When Ge_Al (site 2 of 5) in In₃Al₅N₆P₂ (space group P3m1, no. 156) (1 in 15) is calculated with r²SCAN, the unit-cell parameter a is 3.441 Å, the c lattice constant is 22.91 Å, the ⟨dNN⟩ at the dopant site is 1.899 Å and the relative variation of the volume per atom is 0.420 %.
When In₆Se₃S₅ (space group R3m, no. 160) is calculated with r²SCAN, the unit-cell parameter a is 7.954 Å and the c lattice constant is 19.54 Å.